Calculated properties

With r²SCAN+rVV10, we obtain for MgScSi2Te6 (#146) a crystallographic density Dx of 5.01 g/cc, an atomization energy per atom of 3.65 eV/atom and an electronic density of states at the Fermi level N(EF) of 0.733 per eV per atom.